Al(CH3CH(CH2)CH3)3F* → Al(CH3CH(CH2)CH3)3* + F* on the Al/Ru-terminated RuAl(110) surface
functional: RPBE//rev-vdW-DF2
remark: this method puts whole depositions too far uphill
reaction energy with each species adsorbed separately: 0.01 eV

reaction Rh(MeCp)(chd)* → Rh(chd)* + (MeCp)* on Rh(111) precovered with 5.7 NH per nm², 1.57 nm² cell, chd: 1,3-cyclohexadiene
functional: rev-vdW-DF2
remark: the barrier may be far too high, as the path may not begin at the reactant's lowest pose; DFT didn't follow the whole path
transition-state Rh–C bond length for the bond being broken: 2.95 angstrom
modulus of the imaginary harmonic frequency of the transition structure on a rigid slab: 56 1/cm
Bader charge on the adsorbate in the transition state (net): 0.06 e
change in forward activation energy on including zero-point energy: -0.03 eV

perovskite BaTiO3 with 1 Bi for Ba and 1 Sc for Ti in 8 formula units, one quasi-random cell, stress-free, space group R3m
functional: PBEsol
remark: not checked against measurements
frequency of the lowest optical mode at Γ in the 40-atom cell without LO-TO splitting: 40 1/cm
highest zone-centre optical phonon frequency in the 40-atom cell without LO-TO splitting: 777 1/cm

inward diffusion of P at the Mo(111) surface, 1.9 P atoms/nm², from its most stable site on the surface to that 2.15 to 4.3 Å deep
functional: rev-vdW-DF2
remark: not checked against measurements; run without spin, though it may be magnetic; the saddle leads to a state with a displaced host atom
Ea (overall, without ZPE): 5.77 eV
change in the energy barrier on including zero-point energy: 0.02 eV
preexponential factor A at 300 °C: 1e+12 s⁻¹